[HSE06 on r2SCAN geometries] amorphous indium zinc oxide with an atomic In:Zn ratio of 1:3, Zn atom (bonded to 4 O; 3.19 Å from the defect) at an O vacancy holding one H (charge +1; as H on metal; the missing O was bonded to 1 In and 3 Zn; nearest metals Zn at 2.0 Å, Zn at 2.0 Å, In at 2.4 Å, Zn at 2.4 Å and Zn at 3.2 Å) (remark: such values missed their lab check; a learned potential made the glass): nuclear quadrupole coupling constant C_Q of ⁶⁷Zn = 21.4 MHz
[HSE06 on r2SCAN geometries] amorphous InGaZnO4, Zn atom (bonded to 4 O at 1.84 to 2.06 Å), defect-free, quenched sample 1 (remark: such values missed their lab check; a learned potential made the glass): nuclear quadrupole coupling constant C_Q of ⁶⁷Zn = -29.0 MHz
[r²SCAN] non-crystalline In–Ga–Zn oxide with [In]:[Ga]:[Zn] = 1:1:2, Zn atom (bonded to 4 O; 3.26 Å from the defect) at interstitial H (charge -1; as a hydroxyl; nearest metals Zn at 2.4 Å, Zn at 2.5 Å, In at 2.7 Å, Zn at 2.8 Å and Zn at 3.3 Å) (remark: such values missed their lab check; a learned potential made the glass; metals trap two of the electrons, and in HSE06 such forms are almost never as stable as charge +1; includes a lasting rearrangement of the glass): nuclear quadrupole coupling constant C_Q of ⁶⁷Zn = 20.3 MHz, η (EFG) = 0.51
[r²SCAN] non-crystalline In–Ga–Zn oxide with [In]:[Ga]:[Zn] = 3:1:1, Zn atom (bonded to 5 O; 2.28 Å from the defect) at interstitial H (charge -1; as a hydroxyl; nearest metals Zn at 2.3 Å, Zn at 2.4 Å, Ga at 2.5 Å, Ga at 2.6 Å and In at 2.6 Å) (remark: such values missed their lab check; a learned potential made the glass; it may ionize in a larger cell; metals trap two of the electrons, and in HSE06 such forms are almost never as stable as charge +1): nuclear quadrupole coupling constant C_Q of ⁶⁷Zn = -13.7 MHz, η (EFG) = 0.63
[HSE06 on r2SCAN geometries] non-crystalline In–Ga–Zn oxide with [In]:[Ga]:[Zn] = 1:1:4, Zn atom (bonded to 4 O; 2.46 Å from the defect) at interstitial H (charge -1; as H on metal; nearest metals Ga at 1.5 Å, Ga at 2.3 Å, Zn at 2.5 Å, Zn at 3.0 Å and Ga at 3.1 Å) (remark: such values missed their lab check; a learned potential made the glass; usually not the lowest form at this charge): nuclear quadrupole coupling constant C_Q of ⁶⁷Zn = -23.7 MHz
[HSE06 on r2SCAN geometries] non-crystalline In–Ga–Zn oxide with [In]:[Ga]:[Zn] = 1:2:1, Zn atom (bonded to 4 O at 1.85 to 2.05 Å), quenched sample no. 4, free of defects (remark: such values missed their lab check; a learned potential made the glass; the sign means little, as η is near 1): nuclear quadrupole coupling constant C_Q of ⁶⁷Zn = -23.3 MHz
[LAK on r2SCAN geometries] non-crystalline In–Ga–Zn oxide with [In]:[Ga]:[Zn] = 2:1:1, Zn atom (neighbours O at 1.87, 1.93 and 1.96 Å; nearest metal Zn at 3.13 Å; 2.93 Å from the defect) at interstitial H (charge +1; as a hydroxyl; nearest metals Zn at 2.3 Å, Ga at 2.4 Å, Zn at 2.9 Å, Zn at 3.0 Å and In at 3.0 Å) (remark: such values missed their lab check; a learned potential made the glass; the structure isn't a minimum in HSE06): nuclear quadrupole coupling constant C_Q of ⁶⁷Zn = 51.4 MHz, η (EFG) = 0.25
[LAK on r2SCAN geometries] amorphous gallium zinc oxide with an atomic Ga:Zn ratio of 1:1, Zn atom (bonded to 4 O; 3.14 Å from the defect) at interstitial H (charge -1; as a hydroxyl; nearest metals Ga at 2.4 Å, Zn at 2.4 Å, Zn at 2.7 Å, Zn at 3.1 Å and Zn at 3.2 Å) (remark: such values missed their lab check; a learned potential made the glass; metals trap two of the electrons, and in HSE06 such forms are almost never as stable as charge +1; includes a lasting rearrangement of the glass): nuclear quadrupole coupling constant C_Q of ⁶⁷Zn = -18.1 MHz
[r²SCAN] amorphous In-Ga-Zn oxide (In:Ga:Zn = 2:1:2), Zn atom (bonded to 4 O and 1 H; to 4 O without the defect; 1.80 Å from the defect) at interstitial H (charge -1; as H on metal; nearest metals In at 1.8 Å, Zn at 1.8 Å, In at 3.0 Å, Zn at 3.1 Å and Zn at 3.2 Å) (remark: such values missed their lab check; a learned potential made the glass; usually not the lowest form at this charge): nuclear quadrupole coupling constant C_Q of ⁶⁷Zn = -15.2 MHz, η (EFG) = 0.44
[HSE06 on r2SCAN geometries] non-crystalline In–Ga–Zn oxide with [In]:[Ga]:[Zn] = 4:1:1, Zn atom (bonded to 4 O at 1.92 to 2.04 Å), quenched sample no. 4, free of defects (remark: such values missed their lab check; a learned potential made the glass): nuclear quadrupole coupling constant C_Q of ⁶⁷Zn = 24.2 MHz
[LAK on r2SCAN geometries] non-crystalline In–Ga–Zn oxide with [In]:[Ga]:[Zn] = 3:1:2, Zn atom (bonded to 5 O; 3.96 Å from the defect) at interstitial H (charge +1; as a hydroxyl; nearest metals In at 2.6 Å, In at 2.7 Å, In at 2.8 Å, Ga at 2.8 Å and In at 2.9 Å) (remark: such values missed their lab check; a learned potential made the glass): nuclear quadrupole coupling constant C_Q of ⁶⁷Zn = 10.4 MHz
[r2SCAN with semicore states] amorphous In-Zn oxide (In:Zn = 1:1), Zn atom (bonded to 4 O at 1.95 to 2.16 Å), defect-free, quenched sample 3 (remark: such values missed their lab check; a learned potential made the glass): nuclear quadrupole coupling constant C_Q of ⁶⁷Zn = 53.3 MHz
[r²SCAN] amorphous gallium zinc oxide with an atomic Ga:Zn ratio of 1:2, Zn atom (bonded to 4 O; 3.58 Å from the defect) at interstitial H (charge -1; as H on metal; nearest metals Zn at 1.6 Å, Zn at 1.6 Å, Zn at 2.6 Å, Zn at 2.8 Å and Zn at 3.5 Å) (remark: such values missed their lab check; a learned potential made the glass; usually not the lowest form at this charge; includes a lasting rearrangement of the glass): nuclear quadrupole coupling constant C_Q of ⁶⁷Zn = -22.3 MHz, η (EFG) = 0.88
[r²SCAN] non-crystalline In–Ga–Zn oxide with [In]:[Ga]:[Zn] = 1:3:6, Zn atom (with a share of the trapped electrons; neighbours O at 1.99, 2.13 and 2.22 Å; nearest metal Zn at 2.51 Å; 2.69 Å from the defect) at interstitial H (charge -1; as a hydroxyl; nearest metals Zn at 2.5 Å, Zn at 2.6 Å, Zn at 2.7 Å, Ga at 2.8 Å and Ga at 2.8 Å) (remark: such values missed their lab check; a learned potential made the glass; metals trap two of the electrons, and in HSE06 such forms are almost never as stable as charge +1): nuclear quadrupole coupling constant C_Q of ⁶⁷Zn = 28.3 MHz, η (EFG) = 0.60
[LAK on r2SCAN geometries] amorphous In-Ga-Zn oxide (In:Ga:Zn = 5:1:6), Zn atom (bonded to 4 O; to 5 O without the defect; 3.91 Å from the defect) at interstitial H (charge +1; as a hydroxyl; nearest metals Zn at 2.5 Å, Zn at 2.6 Å, In at 2.7 Å, In at 3.0 Å and Zn at 3.3 Å) (remark: such values missed their lab check; a learned potential made the glass): nuclear quadrupole coupling constant C_Q of ⁶⁷Zn = 23.5 MHz
[LAK on r2SCAN geometries] amorphous gallium zinc oxide with an atomic Ga:Zn ratio of 1:5, Zn atom (bonded to 3 O at 1.84 to 1.92 Å), quenched sample no. 2, free of defects (remark: such values missed their lab check; a learned potential made the glass): nuclear quadrupole coupling constant C_Q of ⁶⁷Zn = 52.7 MHz
[HSE06 on r2SCAN geometries] non-crystalline In–Ga–Zn oxide with [In]:[Ga]:[Zn] = 4:2:3, Zn atom (bonded to 3 O; to 4 O without the defect; 1.63 Å from the defect) at an O vacancy (charge 0; the missing O was bonded to 1 In, 1 Ga and 1 Zn; nearest metals Ga at 1.5 Å, Zn at 1.6 Å, In at 2.1 Å, In at 3.2 Å and In at 3.4 Å) (remark: such values missed their lab check; a learned potential made the glass): nuclear quadrupole coupling constant C_Q of ⁶⁷Zn = 23.7 MHz
[LAK on r2SCAN geometries] amorphous In-Zn oxide (In:Zn = 1:5), Zn atom (bonded to 4 O; 3.45 Å from the defect) at interstitial H (charge +1; as a hydroxyl; nearest metals Zn at 2.5 Å, Zn at 2.5 Å, Zn at 2.6 Å, Zn at 2.7 Å and Zn at 2.8 Å) (remark: such values missed their lab check; a learned potential made the glass; includes a lasting rearrangement of the glass): nuclear quadrupole coupling constant C_Q of ⁶⁷Zn = -13.6 MHz
[LAK on r2SCAN geometries] non-crystalline In–Ga–Zn oxide with [In]:[Ga]:[Zn] = 5:1:3, Zn atom (bonded to 5 O; 3.98 Å from the defect) at an O vacancy holding two H (charge +2; as one H on metal and a hydroxyl; the missing O was bonded to 3 In and 1 Zn; nearest metals In at 2.0 Å, In at 2.5 Å, In at 2.6 Å, Zn at 2.6 Å and In at 3.6 Å) (remark: such values missed their lab check; a learned potential made the glass): nuclear quadrupole coupling constant C_Q of ⁶⁷Zn = 13.8 MHz
[LAK on r2SCAN geometries] amorphous indium zinc oxide with an atomic In:Zn ratio of 1:2, Zn atom (bonded to 3 O; to 4 O without the defect; 2.76 Å from the defect) at interstitial H (charge -1; as a hydroxyl; nearest metals Zn at 2.5 Å, Zn at 2.5 Å, In at 2.5 Å, Zn at 2.6 Å and Zn at 2.8 Å) (remark: such values missed their lab check; a learned potential made the glass; metals trap two of the electrons, and in HSE06 such forms are almost never as stable as charge +1): nuclear quadrupole coupling constant C_Q of ⁶⁷Zn = 18.4 MHz